Calculated properties

At the DFT-PBEsol level, cubic Ta3Ni (Pm-3m) (on the lattice of Mo3Ni) shows a mean nearest-neighbour distance of 2.708 angstrom and a mean bond length between the Ta site and its 12 nearest neighbours of 2.708 angstrom.
At the DFT-PBEsol level, cubic Ca3NSb (Pm-3m) (+1.6% uniaxial strain along [001], other dimensions held) shows a mean nearest-neighbour distance of 2.608 angstrom, a shortest center-to-vertex distance in the Ca coordination polyhedron of 2.402 angstrom and a largest Ca–ligand distance in the first coordination shell of 2.440 angstrom.